Calculated properties

tetragonal Hg1 Po1 Sn1 (P4/nmm) by r2SCAN+rVV10 => Sn–Po nearest-neighbor distance 3.03 Å, Hg–Hg nearest-neighbor distance 3.24 Å
orthorhombic Mn3 Pt1 Ti4 (Pmmm) by r²SCAN => Ti–Mn nearest-neighbor distance 2.49 Å, Ti–Pt nearest-neighbor distance 2.65 Å
Ba3Sr2InAl5 (P-6m2) by r²SCAN => Al–Al nearest-neighbor distance 2.72 Å, Ba–In nearest-neighbor distance 3.44 Å, Sr–Al nearest-neighbor distance 3.44 Å, Ba–Al nearest-neighbor distance 3.60 Å
orthorhombic Al1 H2 Rb1 (Pnma) by r²SCAN => Al–H nearest-neighbor distance 1.68 Å, Rb–H nearest-neighbor distance 2.92 Å
monoclinic Au2 Ir1 La4 (C2/m) by r²SCAN => La–Ir nearest-neighbor distance 2.80 Å, Au–Au nearest-neighbor distance 3.05 Å
trigonal S1 Sr3 Te2 (P-3m1) by r2SCAN+rVV10 => Sr–S nearest-neighbor distance 3.10 Å, Sr–Te nearest-neighbor distance 3.29 Å
triclinic C16H12O2S9 (P-1) by r2SCAN+rVV10 => C–H nearest-neighbor distance 1.08 Å, C–O nearest-neighbor distance 1.22 Å, C–C nearest-neighbor distance 1.35 Å, C–S nearest-neighbor distance 1.70 Å
tetragonal Sn2 Sr1 Y2 (P4/mbm) by r²SCAN => Sn–Sn nearest-neighbor distance 2.88 Å, Y–Sn nearest-neighbor distance 3.26 Å, Sr–Sn nearest-neighbor distance 3.29 Å
triclinic C16H14CdN6S4 (P-1) by r2SCAN+rVV10 => N–H nearest-neighbor distance 1.03 Å, C–H nearest-neighbor distance 1.08 Å, C–N nearest-neighbor distance 1.17 Å, C–C nearest-neighbor distance 1.38 Å, C–S nearest-neighbor distance 1.61 Å, Cd–N nearest-neighbor distance 2.29 Å
tetragonal Au1 Pt2 Zn1 (P4/mmm) by r²SCAN => Pt–Zn nearest-neighbor distance 2.63 Å, Au–Au nearest-neighbor distance 2.85 Å
orthorhombic Al5 Ru6 Zr1 (Immm) by r²SCAN => Ru–Al nearest-neighbor distance 2.57 Å, Zr–Ru nearest-neighbor distance 2.68 Å
orthorhombic Mn1 Rb1 S3 U1 (Cmcm) by r2SCAN+rVV10 => Mn–S nearest-neighbor distance 2.35 Å, U–S nearest-neighbor distance 2.77 Å, Rb–S nearest-neighbor distance 3.33 Å
monoclinic Ag3 Cl7 Tc1 (Cm) by r2SCAN+rVV10 => Tc–Cl nearest-neighbor distance 2.34 Å, Ag–Cl nearest-neighbor distance 2.53 Å
ZnGa6Al (C2/m) by r²SCAN => Ga–Ga nearest-neighbor distance 2.61 Å, Zn–Ga nearest-neighbor distance 2.66 Å, Ga–Al nearest-neighbor distance 2.67 Å
SrPbMo2O8 (I-4m2) by r²SCAN => Mo–O nearest-neighbor distance 1.77 Å, Sr–O nearest-neighbor distance 2.53 Å, Pb–O nearest-neighbor distance 2.54 Å
CaMn(BO3)2 (R-3) by r2SCAN+U => B–O nearest-neighbor distance 1.37 Å, Mn–O nearest-neighbor distance 1.90 Å, Ca–O nearest-neighbor distance 2.37 Å
orthorhombic Gd2 O12 W3 (Pbcn) by r²SCAN => W–O nearest-neighbor distance 1.77 Å, Gd–O nearest-neighbor distance 2.27 Å
triclinic C13H10N2O4 (P-1) by r2SCAN+rVV10 => C–H nearest-neighbor distance 1.08 Å, O–N nearest-neighbor distance 1.23 Å, C–C nearest-neighbor distance 1.38 Å
SrLaPt2 (P4/mmm) by r²SCAN => La–Pt nearest-neighbor distance 3.07 Å, Sr–Pt nearest-neighbor distance 3.30 Å
tetragonal Au3 Ba2 In1 Zn4 (P-4m2) by r²SCAN => Au–Zn nearest-neighbor distance 2.66 Å, Zn–In nearest-neighbor distance 2.74 Å, Ba–Zn nearest-neighbor distance 3.51 Å
orthorhombic Au1 S5 Sc7 (Cmcm) by r²SCAN => Sc–S nearest-neighbor distance 2.55 Å, Au–Sc nearest-neighbor distance 2.80 Å
hexagonal Co12 Nd2 P7 (P-6) by r²SCAN => Co–P nearest-neighbor distance 2.11 Å, Nd–P nearest-neighbor distance 2.87 Å
monoclinic Cu3 Fr1 S4 Ti1 (P21/m) by r²SCAN => Ti–S nearest-neighbor distance 2.22 Å, Cu–S nearest-neighbor distance 2.28 Å, Fr–S nearest-neighbor distance 3.66 Å
orthorhombic Au1 Br3 Ce4 N4 (Amm2) by r²SCAN => Ce–N nearest-neighbor distance 2.26 Å, Ce–Br nearest-neighbor distance 3.23 Å, Ce–Au nearest-neighbor distance 3.25 Å
Pb8Fe3F24 (P-1) by r2SCAN+U => Fe–F nearest-neighbor distance 1.93 Å, Pb–F nearest-neighbor distance 2.33 Å
Cu2ZnMnTe4 (I-42m) by r2SCAN+rVV10 => Cu–Te nearest-neighbor distance 2.55 Å, Zn–Te nearest-neighbor distance 2.62 Å, Mn–Te nearest-neighbor distance 2.64 Å
Li2MnCrO4 (C2/c) by r2SCAN+U => Mn–O nearest-neighbor distance 1.91 Å, Cr–O nearest-neighbor distance 1.99 Å, Li–O nearest-neighbor distance 2.05 Å
monoclinic Al3 Pt2 Sr4 (C2/m) by r²SCAN => Pt–Al nearest-neighbor distance 2.53 Å, Sr–Pt nearest-neighbor distance 3.14 Å
monoclinic Ir1 La4 Se1 Te2 (P2/m) by r2SCAN+rVV10 => La–Ir nearest-neighbor distance 2.87 Å, La–Se nearest-neighbor distance 3.04 Å, La–Te nearest-neighbor distance 3.20 Å
tetragonal Li1 S8 Y5 (I-4) by r²SCAN => Li–S nearest-neighbor distance 2.72 Å, Y–S nearest-neighbor distance 2.72 Å
orthorhombic C4 Fe5 Sc2 (Fmmm) by r²SCAN => Fe–C nearest-neighbor distance 1.89 Å, Sc–C nearest-neighbor distance 2.50 Å
monoclinic Ge3 Mg2 Ni2 (C2/m) by r²SCAN => Ni–Ge nearest-neighbor distance 2.38 Å, Mg–Ni nearest-neighbor distance 2.65 Å